Simulation summary

wurtzite AlN with Zn on 12.5% of the cation sites and Sn on 12.5% of the cation sites, stress-free, one quasi-random Al36Zn6Sn6N48 cell / r²SCAN+rVV10 / density: 4.286 g/cm³ / effective polar phonon frequency (perpendicular to c): 602 cm-1 / effective polar phonon frequency (along c): 550 cm-1